First-principles data

According to MACE-MPA-0 (machine-learned potential), cubic Si₄C₃Ge (P4̄3m) (-3% biaxial strain parallel to (001)) has an energy relative to the unstrained cell of 16.21 meV/atom and a mean in-plane stress, positive in tension of -6.779 GPa. At the LDA+U level, cubic gallium orthovanadate (F4̄3m) (remark: without LO-TO splitting) shows a highest zone-center phonon of 1050 cm-1. According to PBEsol, ZrSi2-type hafnium disilicide (+1.5% biaxial strain parallel to (010)) has a density of states within about 0.2 eV of the Fermi level of 0.252 states/eV per atom, an energy relative to the unstrained cell of 6.627 meV/atom and a mean in-plane stress, positive in tension of 4.341 GPa. At the r2SCAN level, hexagonal GaTi₃C₂ (P6₃/mmc) shows a formation energy of -0.97 eV/atom. According to SOGGA, monoclinic In₅AsSb₄ (Cm) has a volume of 32.9 Å³/atom. According to HSE12+SOC, hexagonal Pt₂Ge (P6₃/mmc) has a volume of 15.4 Å³/atom. At the HSE06 level, rhombohedral Pd₂BaSi (R3̄m) (lattice parameters set to BaPd₂Ga values) shows a calculated band gap of 0.00 eV. At the optB88-vdW level, orthorhombic IrTi (Cmmm) shows a formation energy of -0.92 eV/atom. At the PBEsol level, monoclinic InK₄I₃Br₂ (C2/m) (uniaxial strain ε = +2% along [010]) shows a volume of 40.0 Å³/atom. At the mBEEF level, rhombohedral GaHf₂C (R3m) shows a formation energy of -0.80 eV/atom. At the BEEF-vdW level, monoclinic SnRb₂F₂Cl₄ (C2/m) shows a formation energy of -2.05 eV/atom. According to r2SCAN, rhombohedral Al₃GaHf₂ (R3̄m) has a resistivity times mean free path, ρλ (along c) of 41.64 10⁻¹⁶ Ω m².